Simulation summary

Within r2SCAN with HSE06 band edges, the point defect Tm_{Na} in Li₃NaO₄Si [I4₁/a] (remark: further charges may be stable) is found to have an emission width at 300 K (hole capture at charge +1) of 0.74 eV.
The point defect Zr_{Sc} in FO₃ScTe [Pnna] (Wyckoff position 4c at (0.25, 0, 0.18)) was studied in r2SCAN with HSE06 band edges, where its transition level above valence band (+1/0) equals 3.27 eV and its transition level below conduction band (+1/0) equals 1.33 eV.